Simulation summary

Crystal & Case & Theory & Remark & Formation energy at the most stable site (charge +1) [eV] & Formation energy at the most stable site (charge -1, counting only the hydride at -1) [eV] \\
\hline
H at an interstitial site in a-InGaZnO$_4$ & average over samples, Fermi energy at the conduction band bottom, with respect to ½H$_2$ & DD-PBE0 & a learned potential made the glass; not checked against measurements & -0.68 & 0.23 \\